Simulation summary

At the rev-vdW-DF2 level, the band of the umbrella of CH3 bonded to Si (3 modes per cell) at the reacting site after the step O-H* + SiMe3(NMe2) → O-SiMe3* + HNMe2 on hydroxylated m-HfO<sub>2</sub>(001) with 7.6 bridging OH/nm² (1.1 nm² cell) (remark: such values missed their lab check in r2SCAN+rVV10; the product may have lower forms) shows an intensity-weighted mean harmonic frequency of 1227 cm-1.
At the ωB97X-D3(BJ) level, gaseous GeHI2 (name: diiodogermyl radical) shows an ω<sub>harm</sub> (mode 1 of 6, numbered by increasing wavenumber) of 70 cm-1, an ω<sub>harm</sub> (mode 2 of 6, numbered by increasing wavenumber) of 245 cm-1, an ω<sub>harm</sub> (mode 3 of 6, numbered by increasing wavenumber) of 286 cm-1, an ω<sub>harm</sub> (mode 4 of 6, numbered by increasing wavenumber) of 531 cm-1, an ω<sub>harm</sub> (mode 5 of 6, numbered by increasing wavenumber) of 643 cm-1 and an ω<sub>harm</sub> (mode 6 of 6, numbered by increasing wavenumber) of 2085 cm-1.
At the rev-vdW-DF2 level, the band of the bend of OH bonded to two Al (2 modes per cell) at the reacting site after the step O-H* + SiH2Cl2 → O-SiH2Cl* + HCl on hydroxylated (0001) surface of α-Al<sub>2</sub>O<sub>3</sub> at a bridging OH coverage of 15.3 nm⁻² (1.4 nm² cell) (remark: such values missed their lab check in r2SCAN+rVV10; the product may have lower forms; less sure, as it couples to atoms that were held) shows an intensity-weighted mean harmonic frequency of 838 cm-1.
At the PBEsol at r2SCAN's lattice level, interstitial N in bixbyite In2O3 (Ia-3) (charge +3, C2 symmetry, local vibrational mode: the highest of 3) (remark: its lab check passed, but had no case like this) shows a ν<sub>harm</sub> of 1222 cm-1.
According to RPBE at r2SCAN's lattice, C on Si's site next to interstitial O in beta-Si3N4 (P63/m) (charge -2, C1 symmetry, local vibrational mode: the highest of 2 found about its light atoms, shared by the defect's O and C) (remark: further local modes may be missing) has a ν<sub>harm</sub> of 1595 cm-1.
According to RPBE at r2SCAN's lattice, N on O's site next to interstitial H in InGaZnO4 (P2/m) (Ga and Zn ordered in rows, charge 0, Cs symmetry, local vibrational mode: the 2nd highest of 3, a bend or wag of H across its bond to N) has a ν<sub>harm</sub> of 977 cm-1.
According to ωB97X-D3(BJ), gaseous AsO2Cl⁻ (doublet, anion of: chlorodioxoarsenic) has an ω<sub>harm</sub> (mode 1 of 6, numbered by increasing wavenumber) of 191 cm-1, an ω<sub>harm</sub> (mode 2 of 6, numbered by increasing wavenumber) of 222 cm-1, an ω<sub>harm</sub> (mode 3 of 6, numbered by increasing wavenumber) of 306 cm-1, an ω<sub>harm</sub> (mode 4 of 6, numbered by increasing wavenumber) of 324 cm-1, an ω<sub>harm</sub> (mode 5 of 6, numbered by increasing wavenumber) of 887 cm-1 and an ω<sub>harm</sub> (mode 6 of 6, numbered by increasing wavenumber) of 911 cm-1.
At the r2SCAN+rVV10 level, the band of the antisymmetric deformation of CH3 bonded to N (mixed with the umbrella of CH3 bonded to N; the lower in wavenumber of 2 such; 2 modes per cell) at the reacting site after the step SiMe3(NMe2) → SiMe3* + NMe2* on bare AlN(10-10) (0.9 nm² cell) (remark: the product may have lower forms) shows an intensity-weighted mean harmonic frequency of 1427 cm-1 and a harmonic frequency ω of the deuterated analog (D for H) of 1035 cm-1.
At the rev-vdW-DF2 level, the band of the Si-Si stretch of SiH2 bonded to Cl and Si (mixed with the motion of the slab's own bonds; one mode per cell) at the reacting site after the step SiH2Cl2(g) → SiH2Cl* + Cl* (at the two atoms of one dimer (bare Si and bare Si)) on otherwise H-covered Si(001)-2×1 (2.4 nm² cell) (remark: the product may have lower forms) shows a ν̃_harm of 450 cm-1.
At the r2SCAN+rVV10 level, the band of the twist of SiH2 bonded to two O (mixed with the symmetric Si-O stretch of O bonded to two Si; motion of the slab's own bonds; one mode per cell) at the reacting site after the step O-H* + O-SiH3* → (O)2SiH2* + H2 (earlier: SiH3(NiPr2) binds at O-H and loses NiPr2 as HNiPr2) on amorphous SiO<sub>2</sub> with 4.1 OH/nm² (1.5 nm² cell) (remark: such values missed their lab check in r2SCAN+rVV10; one small patch, and a learned potential made the glass; the product may have lower forms; less sure, as it couples to atoms that were held) shows a ν̃_harm of 738 cm-1 and a harmonic frequency ω of the deuterated analog (D for H) of 538 cm-1.
According to ωB97X-D3(BJ), gaseous MoO2S⁻ (doublet, anion of: dioxosulfidomolybdenum) has an ω<sub>harm</sub> (mode 2 of 6, numbered by increasing wavenumber) of 211 cm-1, an ω<sub>harm</sub> (mode 3 of 6, numbered by increasing wavenumber) of 310 cm-1, an ω<sub>harm</sub> (mode 4 of 6, numbered by increasing wavenumber) of 538 cm-1, an ω<sub>harm</sub> (mode 5 of 6, numbered by increasing wavenumber) of 956 cm-1 and an ω<sub>harm</sub> (mode 6 of 6, numbered by increasing wavenumber) of 986 cm-1.
According to ωB97X-D3(BJ), gaseous FeOCl2 (name: dichlorooxoiron) has an ω<sub>harm</sub> (mode 1 of 6, numbered by increasing wavenumber) of 104 cm-1, an ω<sub>harm</sub> (mode 2 of 6, numbered by increasing wavenumber) of 124 cm-1, an ω<sub>harm</sub> (mode 3 of 6, numbered by increasing wavenumber) of 142 cm-1, an ω<sub>harm</sub> (mode 4 of 6, numbered by increasing wavenumber) of 387 cm-1, an ω<sub>harm</sub> (mode 5 of 6, numbered by increasing wavenumber) of 516 cm-1 and an ω<sub>harm</sub> (mode 6 of 6, numbered by increasing wavenumber) of 994 cm-1.